Computed values

According to r2SCAN+rVV10, C11H10AuCl4N (No. 2) has an EFG tensor eigenvalue Vzz for Au of 2.87 ×10²¹ V/m² and an EFG asymmetry (Au) of 0.94.

At the r2SCAN level, Mg4PdAg2Au (No. 166) shows an EFG tensor eigenvalue Vzz for Au of 2.73 ×10²¹ V/m², an EFG asymmetry (Au) of 0.00, a magnitude of the Au quadrupole coupling constant of 36.1 MHz and a highest zero-field quadrupole resonance frequency of the Au nuclei of 18.0 MHz.

According to r2SCAN, Mg2RuIrP2 (No. 72) has an EFG tensor eigenvalue Vzz for Ir of 5.02 ×10²¹ V/m², an EFG asymmetry (Ir) of 0.36, a magnitude of the Ir quadrupole coupling constant of 99.1 MHz and a highest zero-field quadrupole resonance frequency of the Ir nuclei of 50.6 MHz.

At the r2SCAN level, RhIrGe2 (No. 31) shows an EFG tensor eigenvalue Vzz for Ir of 20.8 ×10²¹ V/m², an EFG asymmetry (Ir) of 0.43, a magnitude of the Ir quadrupole coupling constant of 411 MHz and a highest zero-field quadrupole resonance frequency of the Ir nuclei of 212 MHz.

At the r2SCAN level, Ba5Pt2Sn (I4/mcm) shows an EFG tensor eigenvalue Vzz for Pt of -17.6 ×10²¹ V/m², an EFG asymmetry (Pt) of 0.15, an EFG tensor eigenvalue Vzz for Sn of -2.16 ×10²¹ V/m² and an EFG asymmetry (Sn) of 0.00.

According to r2SCAN, Sr2AuGa4Al3 (No. 115) has an EFG tensor eigenvalue Vzz for Au of -8.18 ×10²¹ V/m² and an EFG asymmetry (Au) of 0.00.

According to r2SCAN, Mg3RhAu2Ga3 (P-62m) has an EFG tensor eigenvalue Vzz for Au of 20.7 ×10²¹ V/m², an EFG asymmetry (Au) of 0.00, a magnitude of the Au quadrupole coupling constant of 274 MHz and a highest zero-field quadrupole resonance frequency of the Au nuclei of 137 MHz.

According to r2SCAN, Cr2Rh6Ir (No. 12) has an EFG tensor eigenvalue Vzz for Ir of -7.20 ×10²¹ V/m² and an EFG asymmetry (Ir) of 0.16.

According to r2SCAN, La2Rh3Au4 (Fmmm) has an EFG tensor eigenvalue Vzz for Au of -21.0 ×10²¹ V/m² and an EFG asymmetry (Au) of 0.66.

At the r2SCAN+rVV10 level, C10H10AuN2S8 (No. 2) shows an EFG tensor eigenvalue Vzz for Au of 14.9 ×10²¹ V/m², an EFG asymmetry (Au) of 0.55, a magnitude of the Au quadrupole coupling constant of 197 MHz and a highest zero-field quadrupole resonance frequency of the Au nuclei of 103 MHz.

At the r2SCAN level, Sr2Pt3Cu (No. 166) shows an EFG tensor eigenvalue Vzz for Pt of -29.4 ×10²¹ V/m² and an EFG asymmetry (Pt) of 0.45.

According to r2SCAN+rVV10, CuHgTeCl (No. 55) has an EFG tensor eigenvalue Vzz for Hg of -53.1 ×10²¹ V/m² and an EFG asymmetry (Hg) of 0.00.